r2SCAN on r2SCAN+rVV10 geometries gives a C atom (in C8H21N2Si; bonded to 3 C and N; C-C 1.52 to 1.53 Å, C-N 1.53 Å) of reacted SiH2(NHtBu)2 (split into C8H21N2Si (on Si) and H (on Si)) on bare Si(100), with buckled dimers (p(2×2)) (coverage 0.42 per nm²) (remark: other products may be lower) a Bader atomic charge q(C) in the electronic ground state of 0.31 e, a net Bader charge of the core-ionized carbon atom, core-hole charge included of -0.76 e and a change in adsorbate Bader electron population from the ground state to the core-hole state (overestimates electron transfer) of 0.34.
DFT-r2SCAN predicts that O on C's site next to interstitial H in 4H-SiC [P63mc] (4H polytype, charge -1, on the C site with 4 Si at 1.89 Å, atom: C with 4 Si at 1.84 to 1.89 Å, 2.3 Å from the defect) has a ground-state q_Bader(C) of -2.73 e and a C Bader charge variation ΔQ with respect to the perfect lattice of 0.00 e.
r2SCAN on r2SCAN+rVV10 geometries predicts that a C atom (bonded to H and 2 C, and to Ni of the surface; one of 2 alike) of intact adsorbed CoCp(CO)2 on bare NiSi(010), in the setting Pnma, whose b is the shortest axis (coverage 0.89 per nm²) (remark: the thin slab distorts; the surface is metastable, as it has a lower form; partly dissociated, with a bond stretched by over 18%) has a Bader atomic charge q(C) in the electronic ground state of -0.14 e.
r2SCAN on r2SCAN+rVV10 geometries predicts that a C atom (bonded to 3 H and S) of intact adsorbed MeSO3H on OH-terminated m-ZrO₂(-111) (4.5 bridging OH nm⁻²) (surface concentration Γ = 0.75 nm⁻²) (remark: at best metastable, as a reacted form is lower; a bond of the surface opens) has a Bader atomic charge q(C) in the electronic ground state of -0.18 e, a net Bader charge of the core-ionized carbon atom, core-hole charge included of -1.20 e and a change in adsorbate Bader electron population from the ground state to the core-hole state (overestimates electron transfer) of 0.12.
r2SCAN on r2SCAN+rVV10 geometries gives a C atom (in C2H3O2; bonded to 2 O and C) of reacted acetic acid (split into C2H3O2 (on In) and H (on O)) on surface-hydroxylated bixbyite-structured In₂O₃(111) bearing 3.4 bridge-bonded OH per nm² (surface concentration Γ = 0.56 nm⁻²) (remark: other products may be lower) a Bader atomic charge q(C) in the electronic ground state of 1.67 e.
r2SCAN on r2SCAN+rVV10 geometries gives a C atom (in C6H7; bonded to 3 H and C) of reacted Pt(MeCp)Me3 (split into C3H9Pt (on Al) and C6H7 (on Al)) on clean (111) surface of aluminum (surface concentration Γ = 0.91 nm⁻²) (remark: other products may be lower) a Bader atomic charge q(C) in the electronic ground state of 0.03 e.
r2SCAN on r2SCAN+rVV10 geometries predicts that a C atom (bonded to H and 2 C; C-C 1.38 to 1.41 Å) of intact adsorbed Pt(MeCp)Me3 on pristine GaN (10-10) facet (surface concentration Γ = 1.01 nm⁻²) (remark: partly dissociated, with a bond stretched by over 18%; at best metastable, as a reacted form is lower) has a Bader atomic charge q(C) in the electronic ground state of -0.08 e, a net Bader charge of the core-ionized carbon atom, core-hole charge included of -1.25 e and a change in adsorbate Bader electron population from the ground state to the core-hole state (overestimates electron transfer) of 0.24.
r2SCAN on r2SCAN+rVV10 geometries predicts that a C atom (in C6H5CoO; bonded to O and Co, and to Cu of the surface) of the adsorbed product of the step CoCp(CO)2 → Co(C5H5)(CO)* + CO* on bare Cu(111) (coverage 1.14 per nm²) (remark: not fully relaxed in its magnetic state; the product may have lower forms) has a Bader atomic charge q(C) in the electronic ground state of 0.78 e, a net Bader charge of the core-ionized carbon atom, core-hole charge included of 0.10 e and a change in adsorbate Bader electron population from the ground state to the core-hole state (overestimates electron transfer) of 0.97.
r2SCAN on r2SCAN+rVV10 geometries predicts that a C atom (in C4H12NSi; bonded to 3 H and C; one of 2 alike) of the adsorbed product of the step SiH2(NEt2)2 → SiH2(NEt2)* + NEt2* on bare TiN(100) (coverage 0.86 per nm²) (remark: the program warned about the relaxation's electronic state; the product may have lower forms) has a Bader atomic charge q(C) in the electronic ground state of -0.02 e.
r2SCAN on r2SCAN+rVV10 geometries gives a C atom (bonded to 2 H, N and C; one of 2 alike) of intact adsorbed trimethyl(pyrrolidino)silane on clean (110) surface of tungsten (surface concentration Γ = 0.88 nm⁻²) a Bader atomic charge q(C) in the electronic ground state of 0.30 e, a net Bader charge of the core-ionized carbon atom, core-hole charge included of -0.77 e and a change in adsorbate Bader electron population from the ground state to the core-hole state (overestimates electron transfer) of 0.46.
r2SCAN on r2SCAN+rVV10 geometries gives a C atom (bonded to H and 2 C, and to Ta of the surface; C-C 1.39 to 1.52 Å, C-surface Ta 2.47 Å) of intact adsorbed Ru(EtCp)2 on bare cubic TaN(100), distorted (coverage 0.65 per nm²) (remark: the thin slab distorts; the surface is metastable, as it has a lower form; a lower magnetic state wasn't used; partly dissociated, with a bond stretched by over 18%; a bond of the surface opens) a Bader atomic charge q(C) in the electronic ground state of -0.32 e, a net Bader charge of the core-ionized carbon atom, core-hole charge included of -1.26 e and a change in adsorbate Bader electron population from the ground state to the core-hole state (overestimates electron transfer) of 0.75.
DFT-r2SCAN gives the C-F pair (interstitial C and interstitial F) in CuAl₂ [I4/mcm, No. 140] (structure: θ phase, supercell: 96 sites, pair distance: 3.10 Å, shared host neighbours: none, C coordination: 4 Al, F coordination: 2 Al) (remark: leaves out electrons at density maxima between the atoms) a C Bader charge of -2.59 e and a F Bader charge of -1.02 e.
r2SCAN on r2SCAN+rVV10 geometries gives a C atom (in C14H17Ru; bonded to H, 2 C and Ru; one of 4 alike) of reacted Ru(EtCp)2 (split into C14H17Ru (on Ta) and H (on Ta)) on clean (110) surface of tantalum (surface concentration Γ = 0.81 nm⁻²) (remark: other products may be lower; a charge-transfer final state, so the main line may lie higher) a net Bader charge of the core-ionized carbon atom, core-hole charge included of -1.25 e and a change in adsorbate Bader electron population from the ground state to the core-hole state (overestimates electron transfer) of 0.76.
r2SCAN on r2SCAN+rVV10 geometries gives a C atom (in C2H5; bonded to 2 H and C, and to Al of the surface) of reacted ZnEt2 (split into C2H5Zn (on O) and C2H5 (on Al)) on bare non-crystalline Al₂O₃ (surface concentration Γ = 0.90 nm⁻²) (remark: one small patch, and a learned potential made the glass; other products may be lower) a Bader atomic charge q(C) in the electronic ground state of -0.57 e, a net Bader charge of the core-ionized carbon atom, core-hole charge included of -1.32 e and a change in adsorbate Bader electron population from the ground state to the core-hole state (overestimates electron transfer) of 0.18.
DFT-r2SCAN gives cleavage through a sheet of C on Al sites in the (10-10) plane of AlN [P6₃mc, No. 186] (wurtzite-type, C sheet concentration 1.62 nm⁻², i.e. 1 per 4 (1×1) cells of the plane, no net charge, original interplanar gap of 1.79 Å at the cut, each half ending in Al and N, C at the surface following cleavage and relaxation) a C Bader charge of 1.45 e, a shortest carbon-nitrogen distance of 1.317 Å, a C height above the topmost host atom of -0.79 Å and a C site moment, m(C) of 0.03 μB.
r2SCAN on r2SCAN+rVV10 geometries predicts that a C atom (in C4F4; bonded to F and C, and to O of the surface) of reacted hexafluorobutadiene (split into C4F4 (on Hf and O) and 2 × F (on Hf)) on pristine monoclinic HfO₂(001) (surface concentration Γ = 0.95 nm⁻²) (remark: the surface is metastable, as it has a lower form; other products may be lower; less sure, as electrons probably drifted into a level that the hole pulls down) has a net Bader charge of the core-ionized carbon atom, core-hole charge included of 0.49 e and a change in adsorbate Bader electron population from the ground state to the core-hole state (overestimates electron transfer) of 1.05.